formula & symmetry & case & method & remark & A$_{iso}$(²⁹Si) [MHz] & anisotropic HF interaction constant b for ²⁹Si (defined by A∥ = a + 2b) [MHz] \\
\hline
α-quartz SiO2 & P3221 & F on O's site next to interstitial H, charge -1, spin 1/2, about C1 symmetry, nucleus: Si with 1 H at 1.63 Å, 3 O at 1.67 to 1.71 Å, 1 F at 1.68 Å and 1 Si at 2.58 Å, 2.58 Å from the atom with the most spin & PBEsol on HSE06 geometries & this charge is never the stable one; the isotropic part lacks core polarization & 9.46 & -9.15 \\
4H-SiC & P63mc & Co on Si's site, 4H polytype, charge 0, spin 1/2, on the hexagonal site of Si, about Cs symmetry, nucleus: Si with 4 C at 1.88 to 1.89 Å, 3.12 Å from the atom with the most spin, mean of 3 alike & HSE06 hybrid DFT & may be spin-contaminated; the isotropic part lacks core polarization & -24.2 & -1.67 \\